Simulation summary

Crystal; Space group; System; Functional; Result
triclinic HSbS2; #2; -; HSE06+D3(BJ); "calculated largest energy gap near the Fermi level 1.948 eV; calculated highest occupied to lowest unoccupied eigenvalue gap 1.948 eV"
hexagonal V2ScB6; #191; neutral boron self-interstitial, 27-atom cell; DFT-r2SCAN; maximum displacement of a host atom from its unrelaxed position 0.349 angstrom